DFT results

- InGaZnO$_4$ in the amorphous phase, In atom (with a share of the trapped electrons; neighbours O at 2.12, 2.23, 2.25, 2.29 and 2.40 Å; nearest metal Ga at 2.90 Å; 2.04 Å from the defect) at an O vacancy (charge 0; the missing O was bonded to 2 In, 1 Ga and 1 Zn; nearest metals Ga at 1.4 Å, In at 2.0 Å, Zn at 2.5 Å, In at 2.7 Å and Zn at 3.2 Å): LAK ΔSCF on r2SCAN geometries (remark: not checked against measurements; a learned potential made the glass) indium 3d core-level binding energy minus its mean value in the film without defects -0.42 eV